Calculated properties

Zn₂Cd₄Se₅Te (space group P3m1, no. 156), under 0.5 GPa by r2SCAN => relative change in volume ΔV/V0 -0.936 %